With PBEsol+DMFT, we obtain for CrFeCoSi (#216) a max. long-lived d moment (PM state) of 2.094 μB and a max. instantaneous d moment of 2.452 μB.
Calculations on Ti2HfNbC4 (#99) (lattice parameters set to Ti2TaNbC4 values) with PBEsol+DMFT yield a max. long-lived d moment (PM state) of 0.051 μB, a max. instantaneous d moment of 1.641 μB and a quasiparticle mass enhancement of 1.042.
Calculations on Sr2MnSnO6 (#87) ((001) plane strained biaxially by -2.4%) with PBEsol+DMFT yield a max. long-lived d moment (PM state) of 2.953 μB and a max. instantaneous d moment of 3.151 μB.
Calculations on RuCuGa2 (#225) with PBEsol+DMFT yield a max. long-lived d moment (PM state) of 0.133 μB, a max. instantaneous d moment of 1.433 μB and a quasiparticle mass enhancement of 1.127.
With PBEsol+DMFT, we obtain for TiPtPdZn (#119) (lattice parameters set to ScPtPdZn values) a max. long-lived d moment (PM state) of 0.197 μB, a max. instantaneous d moment of 1.615 μB and a quasiparticle mass enhancement of 1.149.
Calculations on CaPdO3 (#182) with PBEsol+DMFT yield a max. long-lived d moment (PM state) of 0.000 μB and a max. instantaneous d moment of 1.104 μB.
With PBEsol+DMFT, we obtain for CrB4 (#71) (-1.6% [100] uniaxial strain) a max. long-lived d moment (PM state) of 0.000 μB, a max. instantaneous d moment of 1.775 μB and a quasiparticle mass enhancement of 1.109.
With PBEsol+DMFT, we obtain for cubic perovskite BaMoO3 (#221) ((001) biaxial strain, ε∥ = +3.6%, ε⊥ = 0) a max. long-lived d moment (PM state) of 0.821 μB, a max. instantaneous d moment of 1.876 μB and a quasiparticle mass enhancement of 1.865.
With PBEsol+DMFT, we obtain for Co2CuAl (#69) a max. long-lived d moment (PM state) of 0.809 μB, a max. instantaneous d moment of 1.537 μB and a quasiparticle mass enhancement of 2.518.
Calculations on TiIrCoAl (F-43m) (at 8 GPa) with PBEsol+DMFT yield a max. long-lived d moment (PM state) of 0.640 μB, a max. instantaneous d moment of 1.545 μB and a quasiparticle mass enhancement of 2.030.
With PBEsol+DMFT, we obtain for half-Heusler TaFeSb (#216) ((111) plane strained biaxially by +0.8%) a max. long-lived d moment (PM state) of 0.000 μB and a max. instantaneous d moment of 1.648 μB.
With PBEsol+DMFT, we obtain for Hf3Ti2In (Cmmm) a max. long-lived d moment (PM state) of 0.234 μB, a max. instantaneous d moment of 1.651 μB and a quasiparticle mass enhancement of 1.122.
Calculations on MgMnPt2 (#47) with PBEsol+DMFT yield a max. long-lived d moment (PM state) of 3.950 μB and a max. instantaneous d moment of 4.042 μB.
With PBEsol+DMFT, we obtain for TiHfZr2 (P4/mmm) a max. long-lived d moment (PM state) of 0.288 μB, a max. instantaneous d moment of 1.653 μB and a quasiparticle mass enhancement of 1.096.
With PBEsol+DMFT, we obtain for Ti3N (R-3c) a max. long-lived d moment (PM state) of 0.120 μB, a max. instantaneous d moment of 1.601 μB and a quasiparticle mass enhancement of 1.224.
With PBEsol+DMFT, we obtain for L10 FePt (under 3 GPa pressure) a max. long-lived d moment (PM state) of 2.632 μB and a max. instantaneous d moment of 2.847 μB.
With PBEsol+DMFT, we obtain for CuNb2S5O (#1) (+3% [010] uniaxial strain) a max. long-lived d moment (PM state) of 0.060 μB, a max. instantaneous d moment of 1.619 μB and a quasiparticle mass enhancement of 1.024.
With PBEsol+DMFT, we obtain for Ni5Ge (Cmmm) a max. long-lived d moment (PM state) of 0.173 μB, a max. instantaneous d moment of 1.021 μB and a quasiparticle mass enhancement of 1.753.
With PBEsol+DMFT, we obtain for ordered Mg0.5Cd0.5CuO2 (#160) a max. long-lived d moment (PM state) of 0.942 μB and a max. instantaneous d moment of 0.976 μB.
With PBEsol+DMFT, we obtain for Rh6ZnGaSn4 (P6/mmm) (on the lattice of Co6ZnGaSn4) a max. long-lived d moment (PM state) of 0.083 μB, a max. instantaneous d moment of 1.134 μB and a quasiparticle mass enhancement of 1.102.
With PBEsol+DMFT, we obtain for Co2TaSi2 (#69) a max. long-lived d moment (PM state) of 0.097 μB, a max. instantaneous d moment of 1.335 μB and a quasiparticle mass enhancement of 1.216.
Calculations on BaCo2Sb2 (Fmmm) with PBEsol+DMFT yield a max. long-lived d moment (PM state) of 0.523 μB, a max. instantaneous d moment of 1.452 μB and a quasiparticle mass enhancement of 1.832.
Calculations on ordered La2TiMg0.5Zn0.5N (#139) with PBEsol+DMFT yield a max. long-lived d moment (PM state) of 0.683 μB, a max. instantaneous d moment of 1.582 μB and a quasiparticle mass enhancement of 1.673.
With PBEsol+DMFT, we obtain for NiPt2Rh (P4/mmm) a max. long-lived d moment (PM state) of 0.439 μB, a max. instantaneous d moment of 1.269 μB and a quasiparticle mass enhancement of 1.645.